trigonal CrMoCN (space group P-3m1, #164), neutral N interstitial, 32-atom cell by DFT-r2SCAN → density of states N(E) averaged over approximately E_F ± 0.4 eV 0.352 states/eV per atom
LaScPd2Ga2 (space group P-3m1), (10-10) surface, 15.4 Å film by DFT-HSE06 → calculated bandgap 0.00 eV
monoclinic La4PtSeS2 (space group P2/m, #10), substitutional N impurity at the S site (site 1 of 2), 1 in 8 by DFT-PBEsol → density of states N(E) averaged over approximately E_F ± 0.4 eV 0.631 states/eV per atom
triclinic Ge2Bi2Te5 (space group P1, #1), neutral Bi-on-Te antisite (site 5 of 10), 36-atom cell, from the pure elements by optB88-vdW (remark: doubtful: it includes the strain energy of another functional's geometry) → E_f 1.01 eV
GaAl2As3 (space group Pm) by DFT-PBEsol → heat of formation -0.39 eV atom⁻¹
monoclinic W2Co3Pt4 (space group C2/m, #12), (1 1 0) slab, 10.3 Å film by vdW-DF2 → calculated bandgap 0.00 eV
monoclinic Mg2GaGe (space group P21/m, #11) by r2SCAN+rVV10 → density of states N(E) averaged over approximately E_F ± 0.4 eV 0.208 states/eV per atom
PtAu (space group Cmmm), (100) surface, 5.6 Å film by WC (remark: doubtful) → density of states N(E) averaged over approximately E_F ± 0.2 eV 0.765 states/eV per atom
tetragonal PtRh2S4 (space group I41/amd, #141), neutral Xe interstitial, 28-atom cell by DFT-PBEsol → density of states N(E) averaged over approximately E_F ± 0.4 eV 0.419 states/eV per atom
rhombohedral CsLi2BiBr6 (space group R-3, #148), substitutional Pd impurity at the Li site, 1 in 6 by DD-r2SCANH → calculated energy of the lowest unoccupied state relative to the highest occupied state 4.361 eV, total spin moment per cell 1 μ_B, maximum atom-resolved spin moment 0.772 μ_B
monoclinic Cu2ZnGeTe3Se (space group Cm, #8) by DFT-r2SCAN → mixing enthalpy with respect to I-42m Cu2ZnGeTe4 and I-42m Cu2ZnGeSe4 10.90 meV/atom
BaRhTeO6 (space group P312) by WC → net magnetic moment μ 0.11 Bohr magnetons per atom